With DFT-r2SCAN, we obtain for a carbon interstitial defect in orthorhombic nickel monosilicide (space group Pnma) (ground-state configuration, C adjacent to 3 Si and 3 Ni) a ħω_min of the three C normal modes (frozen host) of 66 meV, a second-lowest of the three local vibrational mode energies of C (host atoms fixed) of 80 meV and a highest C vibrational frequency ħω in the rigid-lattice approximation of 94 meV.

With DFT-r2SCAN, we obtain for Al on Hf's site next to Nb on Hf's site in monoclinic HfO2 (space group P21/c) (charge 0) an atoms-in-molecules (AIM) charge of one oxygen atom 1.0 Å from the defect's center of -1.33 e, an atoms-in-molecules (AIM) charge of one oxygen atom 1.7 Å from the defect's center of -1.23 e, an atoms-in-molecules (AIM) charge of one oxygen atom 2.4 Å from the defect's center of -1.43 e, an atoms-in-molecules (AIM) charge of one oxygen atom 2.5 Å from the defect's center of -1.23 e, an atoms-in-molecules (AIM) charge of one oxygen atom 2.7 Å from the defect's center of -1.43 e and a Bader charge on a single O atom at 2.9 Å from the defect centre, the lower of 2 distinct values there of -1.39 e.

With DFT-PBEsol, we obtain for polar orthorhombic (Pca21) Hf₀.₅Zr₀.₅O₂ with Ga on 6.25% of the cation sites and P on 6.25% of the cation sites (no applied stress, random alloy modelled by one Hf₁₄Zr₁₄Ga₂P₂O₆₄ SQS, single-domain, axis convention: 1 the longest axis, 3 parallel to P on the fluorite-referenced branch) (remark: not checked against measurements; functionals disagree widely) a d33 of 0.7 pm/V and a d33,f piezo coefficient of a clamped thin film (c-axis direction) of -1.80 pm/V.

Calculations on (001) cleavage through a layer of substitutional Hf on Mo sites in tetragonal moly disilicide (space group I4/mmm) (C11b-type structure, Hf coverage 2.44 nm⁻² (1 per 4 in-plane primitive cells), neutral supercell, cut across a 1.33 Å interplanar gap, both faces Si-terminated, Hf on the post-cleavage relaxed surface) with DFT-r2SCAN yield a Bader charge on Hf of 1.42 e, a nearest Hf–Si separation of 2.618 Å and a z(Hf) − z(topmost host atom) of -0.86 Å.

With DFT-r2SCAN, we obtain for an O atom (bonded to 2 Ga and 1 Zn; 3.09 Å from the defect) at an O vacancy (charge +2; the missing O was bonded to 2 Ga and 1 Zn; nearest metals Ga at 2.3 Å, Zn at 2.3 Å, Ga at 2.4 Å, Ga at 3.1 Å and Ga at 3.4 Å) in amorphous Ga-Zn oxide (Ga:Zn = 2:1) (remark: such values missed their lab check; a learned potential made the glass) a ¹⁷O QCC (C_Q) of -5.56 MHz and a quadrupolar asymmetry parameter η_Q of 0.86.

Calculations on HCl-induced Hf–N bond rupture in the oxidized hafnium nitride surface model HfF₃-NH₂ under aqueous conditions (with 3 extra waters treated explicitly, 1 mol L⁻¹ preassembled etchant, metal first coordinates the incoming group) with LC-ωPBE-D3(BJ)/SMD//B3LYP-D4 (remark: this method missed its lab check; includes the metal's uptake of water; the metal may hold too few waters) yield a reactant-complex free energy at 25 °C, referenced to the free reactants of -180.5 kJ/mol, a first transition-state free energy referenced to the reactants at infinite separation (hafnium–chlorine bond formation, 25 °C) of -141.9 kJ/mol, a Gibbs free energy of the intermediate (bond intact, new non-water ligand on the metal) relative to the separated reactants at 25 °C of -180.8 kJ/mol, a free-energy change from the separated reactants to the second transition state (Hf–N bond scission accompanied by hydrogen transfer) at 25 °C of -133.2 kJ/mol and a ΔG of the product complex vs. separated reactants (25 °C) of -193.0 kJ/mol.

With RPBE//r2SCAN+rVV10, we obtain for the etch step NF3(g) → F (on 1 W) + NF2 (on 1 O) (NF3 breaking its N-F bond) on clean m-WO₃(001) (simulation cell with a 1.08 nm² cross-section parallel to the surface) (remark: not checked against measurements) an adsorption energy of the unreacted molecule (negative = exothermic) of 0.33 eV and a reaction energy from the separated reactants to the product of 0.35 eV.

With RPBE//rev-vdW-DF2, we obtain for CH₃OH* → CH₂OH* + H* on Mo(110) already carrying 5.3 × 10¹⁴ Cl adatoms/cm² (1.12 nm² of surface per periodic cell) (remark: the barrier may be too high, as the path starts above the reactants' lowest state) an E_a from the adsorbed reactant of 1.13 eV and a transition-state destabilisation relative to the clean surface, both energies referenced to the gas (positive = less stable) of 0.54 eV.

Calculations on initially bare α-quartz SiO2(0001), closed by siloxane bridges, after adsorbing 2.8 HCl per nm² (1.44 nm² cell) with rev-vdW-DF2//r2SCAN+rVV10 (remark: a rebuilt layer, which a real surface needn't reach) yield a shift of the vacuum level from the unmodified surface, relative to the potential deep in the slab of -0.24 eV.

With DFT-r2SCAN, we obtain for an O atom (bonded to 3 In and 1 Zn; 2.99 Å from the defect) at interstitial H (charge -1; as H on metal; nearest metals Zn at 1.7 Å, In at 2.1 Å, In at 3.0 Å, Zn at 3.3 Å and In at 3.9 Å) in amorphous In-Zn-O with In:Zn = 2:1 (remark: such values missed their lab check; a learned potential made the glass; usually not the lowest form at this charge) a ¹⁷O QCC (C_Q) of 3.23 MHz and a quadrupolar asymmetry parameter η_Q of 0.32.

With B3LYP-D4/C-PCM, we obtain for the first transition state in the aqueous cleavage of the Si-O bond of Si(CH3)(OH)2-OSiH3 (a cluster model of a low-k organosilicate) by water (helped by acetic acid) (3 further explicit waters, etchant at 1 mol/L, associative path; at this point: Si-O forms) a Si–O distance to the leaving group of 1.728 Å, an imaginary frequency magnitude of 107 cm⁻¹, a forming Si–O bond distance of 2.302 Å and an angle between the forming bond and the leaving-group bond of 175 degrees.

Calculations on iron at the gallium position in cubic Ga₇AlAs₈ (space group F4̄3m) (ordered alloy, 24g Wyckoff site, 4-fold As coordination, average bond length 2.46 Å) with DFT-HSE06 yield a nearest-neighbour Fe–As distance, charge state 0 of 2.44 Å, a Fe off-site displacement, q = 0 of 0.02 Å, a nearest-neighbour Fe–As distance, charge state -1 of 2.45 Å and a Fe off-site displacement, q = -1 of 0.03 Å.

Calculations on the initial intermediate formed as H₃PO₄ with H₃O⁺ breaks the Si-N bond of the silicon nitride model cluster Si(NHSiH₃)(NH₂)₂-NH₂ in aqueous solution (3 further explicit waters, etchant at 1 mol/L, its parts already together, associative path; at this point: adduct) with ωB97M-V/SMD//B3LYP-D4 yield a Wiberg bond order (WBO) of the silicon–nitrogen bond to the leaving group of 0.80, a q_IAO(central Si) of 1.74 e, an IAO charge on the leaving N of -1.01 e and a Wiberg bond order (WBO) of the new silicon–oxygen bond of 0.60.

With RPBE on rescaled rev-vdW-DF2 geometries, we obtain for N out-diffusion at Al-terminated Al₃Ti(110) (1.4 N atoms/nm², from the lowest-energy site at a depth of 2.15–5 Å to the lowest-energy site within 2.15 Å below the surface) (remark: not checked against measurements) an overall energy barrier without zero-point correction of 1.12 eV.

Calculations on a Zn atom (neighbours O at 1.94, 2.03, 2.05 and 2.18 Å; nearest metal Zn at 2.94 Å; 5.17 Å from the defect) at an O vacancy holding one H (charge 0; as H on metal; the missing O was bonded to 2 Ga and 1 Zn; nearest metals Ga at 1.8 Å, Ga at 1.8 Å, Zn at 1.9 Å, Zn at 3.3 Å and Zn at 3.4 Å) in amorphous Ga-Zn oxide (Ga:Zn = 1:5) with DFT-r2SCAN (remark: not checked against measurements; a learned potential made the glass; it may ionize in a larger cell; the isotropic part lacks core polarization; this form is never the stable one in HSE06) yield an a_iso(⁶⁷Zn) of 12.3 MHz, a smallest-magnitude principal value of the ⁶⁷Zn hyperfine tensor of 11.6 MHz, a ⁶⁷Zn hyperfine principal value (intermediate in magnitude) of 11.8 MHz and a principal ⁶⁷Zn hyperfine coupling constant of largest magnitude of 13.5 MHz.

Calculations on C diffusion along the coincidence interface of Mo(110) with N-terminated wurtzite AlN(000-1) (matched at 6:5 surface cells, rotated by 19.5°, AlN strained by 1.4% and -0.6%) with DFT-r2SCAN (remark: this method missed its lab check; an idealized interface; some host atoms leave their sites in the lowest form) yield a Q = E_f + E_m along [1̄11] (E_f = 0 if no defect must form) of 1.88 eV, a Q = E_f + E_m along [11̄2] (E_f = 0 if no defect must form) of 1.88 eV, a minimum activation energy over directions, referenced to bulk diffusion of 0.56 eV and an activation energy in the easiest direction minus the bulk value, plus the segregation energy of -0.69 eV.

Calculations on an O atom (neighbours Ga at 1.93 Å (which has 6 O), In at 2.09 Å (5 O), In at 2.12 Å (6 O)) in amorphous In-Ga oxide (In:Ga = 1:1) (defect-free, quenched sample 5, 1 eV broadening, energy scale calibrated to ZnO's measured peak) with LAK with a full core hole on r2SCAN geometries (remark: not checked against measurements; a learned potential made the glass) yield a peak absorption cross section at the oxygen K edge (1st peak out of 2) of 0.82 Mb and an O K-edge XANES peak height (absolute cross section, 2nd of 2 peaks) of 0.71 Mb.

With rev-vdW-DF2//r2SCAN+rVV10, we obtain for the removal of one surface atom as SiF4(g) on initially bare 4H-SiC(11-20), after adsorbing 14.9 HF per nm² (1.07 nm² cell) (remark: not checked against measurements; a rebuilt layer, which a real surface needn't reach; an upper bound) a lowest removal energy found among the sites, with any ligands supplied by the surface of 2.95 eV.

With DFT-r2SCAN, we obtain for interstitial H in amorphous Sn-Zn oxide (Sn:Zn = 1:2) (154-atom sample no. 5) (remark: a learned potential made the glass; not checked against measurements; the RPA puts such levels lower in energy) a thermodynamic transition level (+1/-1) below E_C (most favorable site per charge state, only hydride configurations at q = -1) of -0.88 eV and a +1/-1 transition level depth below the conduction band edge, from the global-minimum site of each charge state of -0.29 eV.

With rev-vdW-DF2, we obtain for the transition state for diffusion of O into the TiN(100) surface (the most weakly bound atom of an adsorbed layer of 5.6 O atoms/nm² (4 per cell), with the others left on the surface, between its most stable site up to 2.15 Å deep and that 2.15 to 4.3 Å deep) (remark: the saddle leads to a state with a displaced host atom) a frozen-host vibration frequency of the oxygen atom for the softer of its two modes transverse to the path of 305 cm⁻¹ and a ν_⊥(O) (higher of two modes perpendicular to the path, fixed host) of 567 cm⁻¹.

Calculations on BH₃ adsorbed on B-precovered Ru(101̄5) with 11.8 B atoms per nm² (1.35 nm² of surface per periodic cell) with rev-vdW-DF2 yield a net Bader charge of the adsorbate of -0.21 e, an adsorption-induced work function change of -0.03 eV and an ω_max of the adsorbate (harmonic) of 2462 cm⁻¹.

Calculations on 4H-SiC (P63mc) with a substitutional Cd concentration of 3.0×10²¹/cm³ (6.25% of C lattice sites) (ordered neutral h-site dopants, 4 Si neighbors, undoped-host lattice (r2SCAN), site sym. 3m, w/o SOC) with TASK on r2SCAN geometries (remark: not checked against measurements; the structure may be peculiar to so small a cell; another form is close in energy, and other methods may prefer it) yield a valence-band velocity renormalisation factor relative to the pristine band, unfolded, at one hole per dopant of 0.73, a retained unfolding weight (valence band, at the level for 1 hole per dopant) of 64 %, a Cd share of the valence band at the Fermi level for one hole per dopant of 0.3 % and a pre-doping valence-band weight on the substituted host atom at the energy reached by one hole per dopant of 4.6 %.

With DFT-HSE06, we obtain for V_O + 2 H near the a-ZrO₂/a-SiO₂ interface (depth in a-ZrO₂ = 1.2 Å, relative to interface 1) (remark: one site in one model; this method missed its lab check) a one third of the trace of the 91Zr hyperfine tensor A, atom with the most spin, charge state +1 of -55.2 MHz.

Calculations on CO₂ on Al/Ru-terminated RuAl(110) with rev-vdW-DF2 (remark: this method missed its lab check) yield an E_ads (negative if bound) of -0.64 eV and a formation energy relative to H₂O(g), CH₄(g) and H₂(g) of 1.34 eV.

With r2SCAN+rVV10, we obtain for Mg-Sn codoped zincblende GaN with 4.17% and 4.17% of the cations replaced, respectively (zero pressure, one Ga₄₄Mg₂Sn₂N₄₈ SQS) a mean Bader net atomic charge on gallium of 1.65 e, a mean Bader net atomic charge on tin of 2.02 e, a mean Bader net atomic charge on magnesium of 1.69 e and a mean Bader net atomic charge on nitrogen of -1.67 e.

Calculations on the reaction N-H* + N-Ti(NMe2)3* → (N)2Ti(NMe2)2* + HNMe2 (later ligand exchange; following N-H* + Ti(NMe2)4 → N-Ti(NMe2)3* + HNMe2; the grafted Ti is bonded to one NH of the surface) on β-Si₃N₄(0001) functionalized with 6.0 NH₂ and 6.0 NH per square nanometer (calculated in a cell of 1.50 square nanometers) with r2SCAN+rVV10 (remark: this method missed its lab check on barriers; may be largely strain) yield an E_a of 1.15 eV and a back-reaction barrier from the surface-bound products of 0.87 eV.

Calculations on an Si-site Ti substitution at the coincidence interface joining tetragonal MoSi₂(110) to Si-terminated 3C-SiC(111) (one solute atom per 0.71 nm², with SiC strained -2% and -2.3% to fit a 4:9 surface-cell match at 0.1° rotation) with DFT-PBEsol (remark: not checked against measurements; an idealized interface, with no sites tried inside the SiC) yield a solute segregation energy to the energetically preferred site from a substitutional site in bulk MoSi₂ (negative if bound) of -2.06 eV.

Calculations on an O atom (bonded to 1 In and 4 Zn at 2.00 to 2.17 Å) in amorphous In-Zn oxide (In:Zn = 1:5) (defect-free, quenched sample 3) with DFT-r2SCAN (remark: such values missed their lab check; a learned potential made the glass; the sign means little, as η is near 1) yield a ¹⁷O QCC (C_Q) of -2.11 MHz and a quadrupolar asymmetry parameter η_Q of 0.92.

With ωB97M-V//ωB97X-D3(BJ), we obtain for the pre-reaction complex of the gas-phase insertion GaF₃ + SiHCl → Ga(SiHClF)F₂ (in the singlet electronic state) (remark: not checked against measurements) a H(298 K) − ΣH(free reactants, 298 K) of -147.8 kJ/mol.

Calculations on an O atom (bonded to 1 In, 1 Ga and 2 Zn; 3.01 Å from the defect) at an O vacancy with one H 4.8 Å away (charge -1; as H on metal; the missing O was bonded to 1 In and 2 Zn; the metals nearest to the vacant site are In at 1.4 Å, Zn at 2.0 Å, Zn at 2.5 Å, Zn at 3.1 Å and Zn at 3.3 Å) in amorphous In-Ga-Zn-O (In:Ga:Zn = 1:1:2) with LAK on r2SCAN geometries (remark: such values missed their lab check; a learned potential made the glass; metals trap two of the electrons, and in HSE06 such forms are almost never as stable as charge +1) yield a ¹⁷O QCC (C_Q) of -2.58 MHz.

With DFT-PBEsol, we obtain for Nb self-diffusion along the Σ3 (112)[1-10] symmetric tilt grain boundary in bcc Nb (remark: the same calculation in r2SCAN missed its lab check) a VFE of Nb of 2.55 eV and a SIA formation energy of Nb of 3.29 eV.

With rev-vdW-DF2, we obtain for surface reaction Si₃H₈* → SiH₃SiH₂* + SiH₃* over Si-terminated tetragonal WSi₂(112) pre-covered by 14.5 F atoms per square nanometre (1.24 nm² of surface per periodic cell) (remark: this method missed its lab check on clean surfaces' barriers; the layer has a lower arrangement that the search missed; the surface itself rearranges; counts from the reactant's rearranged layer; may include a further rebuilding of the surface; a lower path may have been missed; only an estimate, as no saddle converged) an E_TS − E(gas-phase reactant) of 2.08 eV.